Computed values

Calculations on an ordered monolayer of the carboxylic acid C8H8O2 (R-COOH → RCOO* + H*, R = benzyl, H* on a surface anion) on clean rutile TiO2 (110) surface (5.23 molecules per nm², 2 per cell) with rev-vdW-DF2 (remark: this kind of calculation missed its lab check; sensitive to the slab's thickness; not every molecule is bonded to the surface; protons moved, so the layer isn't quite the equation's product) yield a monolayer thickness (top atom of the uncoated surface to top atom of the molecules, excluding H) of 7.1 angstrom.